DFT results

Compound; Space group; Case; Method; Remark; Eem for hole capture at q = 0 (vertical, if radiative) [eV]
monoclinic hafnium(IV) oxide; P2₁/c, monoclinic; Liᵢ center, M_tot = 0 μ_B at q = +1, M_tot = 1 μ_B at q = 0; HISS; "one charge is never the lowest (negative U); the host also self-traps holes; such values missed their lab check"; 5.08